{"compound": "K2TiS3", "space_group": "Cmc21", "method": "GGA-PBE", "volume [Å³/atom]": 27}
{"compound": "α-RbCrCl₃", "method": "GGA-PBE", "highest magnetic moment on any atom [Bohr magnetons]": 3.38, "spontaneous magnetization [T]": 0.00, "FM stabilisation energy against the most favourable competing order [meV per magnetic atom]": -26}